Calculated properties

According to rev-vdW-DF2, a 5-layer stack of WSe2 in AbA BcB CaC AbA BaB stacking (stacking notation starts at the bottom, capitals mark anions) (remark: not checked against measurements) has an interlayer distance between the facing atomic planes of layers 1 and 2 from the bottom of 3.185 Å, an interlayer distance between the facing atomic planes of layers 2 and 3 from the bottom of 3.185 Å, an interlayer distance between the facing atomic planes of layers 3 and 4 from the bottom of 3.185 Å and an interlayer distance between the facing atomic planes of layers 4 and 5 from the bottom of 3.176 Å.
At the DFT (LDA) level, a 5-layer stack of MoS2 in AbA BcB CaC AcA CaC stacking (sites lettered from the bottom, anions in capitals) (remark: not checked against measurements) shows an interlayer distance between the facing atomic planes of layers 1 and 2 from the bottom of 2.891 Å, an interlayer distance between the facing atomic planes of layers 2 and 3 from the bottom of 2.893 Å, an interlayer distance between the facing atomic planes of layers 3 and 4 from the bottom of 2.928 Å and an interlayer distance between the facing atomic planes of layers 4 and 5 from the bottom of 2.926 Å.
At the DFT (LDA) level, a 4-layer stack of BN in Ab Ca Ab Ba stacking (sites lettered from the bottom, anions in capitals) (remark: not checked against measurements) shows an interlayer distance between the facing atomic planes of layers 1 and 2 from the bottom of 3.224 Å, an interlayer distance between the facing atomic planes of layers 2 and 3 from the bottom of 3.230 Å and an interlayer distance between the facing atomic planes of layers 3 and 4 from the bottom of 3.253 Å.
According to optB86b-vdW, a 5-layer stack of WS2 in AbA BcB CbC BaB AcA stacking (stacking notation starts at the bottom, capitals mark anions) (remark: not checked against measurements) has an interlayer distance between the facing atomic planes of layers 1 and 2 from the bottom of 3.067 Å, an interlayer distance between the facing atomic planes of layers 2 and 3 from the bottom of 3.074 Å, an interlayer distance between the facing atomic planes of layers 3 and 4 from the bottom of 3.066 Å and an interlayer distance between the facing atomic planes of layers 4 and 5 from the bottom of 3.067 Å.
According to DFT (LDA), a stack of α-In2Se3-type Ga2Se3 (fourfold side down), α-In2Se3-type Ga2Se3 (fourfold side up) and α-In2Se3-type Ga2Se3 (fourfold side down) (bottom to top) in AbBcA BcAaB AbBcA stacking (stacking notation starts at the bottom, capitals mark anions) (remark: not checked against measurements) has an interlayer distance between the facing atomic planes of layers 1 and 2 from the bottom of 2.901 Å and an interlayer distance between the facing atomic planes of layers 2 and 3 from the bottom of 3.141 Å.
At the rev-vdW-DF2 level, a MoSe₂ multilayer made of 4 monolayers ordered AbA, BaB, AcA, CaC from bottom to top (stacking notation starts at the bottom, capitals mark anions) (remark: not checked against measurements) shows an interlayer distance between the facing atomic planes of layers 1 and 2 from the bottom of 3.163 Å, an interlayer distance between the facing atomic planes of layers 2 and 3 from the bottom of 3.156 Å and an interlayer distance between the facing atomic planes of layers 3 and 4 from the bottom of 3.162 Å.
At the rev-vdW-DF2 level, a stack of α-In2Se3 (fourfold side up), α-In2Se3 (fourfold side down) and α-In2Se3 (fourfold side down) (bottom to top) in AcBbA CbBaC AbBcA stacking (stacking notation starts at the bottom, capitals mark anions) (remark: not checked against measurements; rough, as the gap is nearly or fully closed) shows an interlayer distance between the facing atomic planes of layers 1 and 2 from the bottom of 2.950 Å and an interlayer distance between the facing atomic planes of layers 2 and 3 from the bottom of 2.967 Å.
According to optB86b-vdW, a 4-layer stack of InSe in AbbA BccB CbbC BccB stacking (sites lettered from the bottom, anions in capitals) (remark: not checked against measurements) has an interlayer distance between the facing atomic planes of layers 1 and 2 from the bottom of 3.010 Å, an interlayer distance between the facing atomic planes of layers 2 and 3 from the bottom of 3.073 Å and an interlayer distance between the facing atomic planes of layers 3 and 4 from the bottom of 3.077 Å.